{"compound": "HfSnO4", "space_group": "Cmmm, No. 65", "system": "F at the O position (next to 2 Hf and 1 Sn), 6.25% F-doped, +3% (001) epitaxial strain ({001} in tetragonal indexing)", "method": "DFT (PBEsol)", "unit-cell parameter a [angstrom]": 6.977, "unit cell dimension b [angstrom]": 7.029, "unit cell dimension c [angstrom]": 3.191, "average distance from the dopant site to its 3 nearest neighbors [angstrom]": 2.242, "per-atom volume change ΔV/V0 [%]": 1.351}
{"compound": "zirconium diphosphide (ZrP2)", "space_group": "Pnma, No. 62", "system": "Hf at the Zr position, substituted fraction x = 1/8", "method": "DFT (PBE)", "unit-cell parameter a [angstrom]": 6.501, "unit cell dimension b [angstrom]": 3.518, "unit cell dimension c [angstrom]": 8.788, "average distance from the dopant site to its 9 nearest neighbors [angstrom]": 2.723, "per-atom volume change ΔV/V0 [%]": -0.274}
{"compound": "MgCdZn2S4", "space_group": "P3m1", "method": "DFT (PBE)", "V/N [Å3/atom]": 22}
{"compound": "Ga3AlP2As2", "space_group": "Cm", "system": "(010) surface, 7.9 Å film", "method": "DFT (PBEsol)", "ionization potential [eV]": 5.3}
{"compound": "1T-hafnium(IV) selenide", "measured": "a = 3.75 Å (hexagonal), density 7.46 g/cm³", "method": "PBE+D3(BJ)", "unit-cell parameter a [angstrom]": 3.720, "unit cell dimension c [angstrom]": 6.085, "D_calc [g/cm3]": 7.661, "avg. NN distance rNN [angstrom]": 2.670, "mean interlayer distance [angstrom]": 6.085}
{"compound": "YGa3O6", "space_group": "R3, No. 146", "method": "SevenNet-l3i5 (machine-learned potential)", "E_form [eV atom⁻¹]": -2.2}
{"compound": "BaAl4", "space_group": "I4/mmm", "method": "WC", "electronic density of states near the Fermi level (within about 0.2 eV) [states/eV per atom]": 0.275}
{"compound": "ordered NiGe0.25Si0.75", "space_group": "Amm2, No. 38", "system": "Al at the Si position (6-fold site), 8.33% Al substitution", "method": "DFT (PBEsol)", "electronic density of states near the Fermi level (within about 0.4 eV) [states/eV per atom]": 0.273}
{"compound": "thortveitite-type In2Ge2O7", "space_group": "C2/m", "system": "Cl substituting for O (site 3 of 3), 1 in 21", "measured": "undoped In2Ge2O7 (C2/m): band gap 4.43 eV", "method": "mBJ", "theoretical largest energy gap near the Fermi level [eV]": 3.682, "theoretical gap between the highest occupied and lowest unoccupied levels [eV]": 0.000}
{"compound": "(11-20)-oriented rhombohedral BiAlO3 surface", "space_group": "R3c, No. 161", "system": "10.8 Å slab", "method": "DFT (PBE)", "ionization potential [eV]": 5.7}
{"compound": "Cd2TiSnO6", "space_group": "R3, No. 146", "method": "r2SCAN meta-GGA", "hole eff. mass (directional harmonic avg.) [mₑ]": 1.346}
{"compound": "ordered AlSe0.5S0.5", "space_group": "P63mc, No. 186", "system": "sheet, 3 monolayers", "method": "r²SCAN+D4", "hole eff. mass (directional harmonic avg.) [mₑ]": 4.393}
{"compound": "(110)-oriented CuAu-type NaBi surface", "system": "12.0 Å slab", "method": "MACE-MPA-0 (machine-learned potential)", "surface energy σ [J m-2]": 0.3}
{"compound": "(001)-oriented Hf2TiC3 surface", "space_group": "I4/mmm, No. 139", "system": "13.5 Å slab", "method": "DFT (PBEsol)", "surface energy σ [J m-2]": 1.8}
{"compound": "ordered In0.5Ga0.5", "space_group": "Pm-3m, No. 221", "system": "neutral missing In atom, gallium-rich, 32 atoms/cell", "method": "DFT (PBEsol)", "remark": "doubtful", "formation energy E_f [eV]": 0.1}
{"compound": "SnSi2O6", "space_group": "C2, No. 5", "method": "PBE+D3(BJ)", "remark": "doubtful: it includes the strain energy of another functional's geometry", "E_form [eV atom⁻¹]": -2.3}